Simulation summary

Formula  Space group  Theory  Formation enthalpy [eV per atom]
In₅AlSb₆  Cm, No. 8  SevenNet-0 (machine-learned potential)  -0.12
Ga₃AlN₂As₂  P3m1, No. 156  PBEsol  -0.24